Computed values

According to MACE-MPA-0 (machine-learned potential), PbFe$_{2}$BaO$_{6}$ (P4/mmm) (-2.4% biaxial strain in the (001) plane) has a ΔE vs. the undeformed cell of 9.486 meV/atom and a mean in-plane stress σ$_{∥}$ (positive = tensile) of -5.155 GPa.